First-principles data

* SrLaPd2As2 in P-3m1: SevenNet-0 (machine-learned potential) volume 23 Å³/atom
* SnGeTe2 in Cm: DFT-PBEsol volume 29 Å³/atom
* La4Hf3O12 in R-3: DFT-HSE06 volume 14 Å³/atom
* Ga3AlN2As2 in P1: DFT-r2SCAN volume 16 Å³/atom
* TaPt3Ni in C2/c: EAM (force field) volume 15 Å³/atom
* Ir2AuZn3 in P4/mmm: DFT-r2SCAN volume 14 Å³/atom
* Bi3SbO2S4 in Cm: MACE-MPA-0 (machine-learned potential) (remark: doubtful: it relaxed to a cell whose proportions differ from the given one's by over 8%) volume 24 Å³/atom
* ScInS3 in P2_1/m: HSE06+D3 volume 25 Å³/atom
* SrO3 in Aea2: LAK volume 14 Å³/atom
* ZrTaW2C4 in P2_1/m: DFT-PBEsol volume 11 Å³/atom
* δ-Pd2Al3: EAM (force field) volume 18 Å³/atom
* Li2HOCl in P4mm: DFT (LDA) volume 10 Å³/atom